DFT results

Compound; System; Method; Remark; Energy of the segregated solute minus that of the solute on a substitutional site in bulk CoSi2 [eV]
Co-for-Si substitution at the Σ9 (221)[1-10] symmetric tilt grain boundary in CaF2-structured CoSi2; on an Si site 2.4 Å from the boundary plane, one antisite atom per 1.27 nm²; r2SCAN; "not checked against measurements; it has split into two defects; the antisite atom relaxes over 1 Å off that site"; -0.71
Ag substituting for Si at the coincidence interface of Si-terminated CoSi2(111) with β-Si3N4(0001); substituting on the most compressed Si site, one solute atom per 0.49 nm², matched at 4:1 surface cells, rotated by 0°, Si3N4 strained by -1.2% and -1.2%; r2SCAN; "not checked against measurements; an idealized interface, with no sites tried inside the Si3N4; depends on the coverage, as the cell is narrow"; 0.33
substitutional Mg at a Si site of the coincidence interface joining Si-terminated CoSi2(111) to two graphene layers; solute at the most open Si position (substitutional), 1.10 nm² per solute, 3:7 matched surface cells, 10.9° in-plane twist, 0.1% and 0.1% strain on graphene; r²SCAN+rVV10; "not checked against measurements; an idealized interface, with no sites tried inside the graphene"; -1.33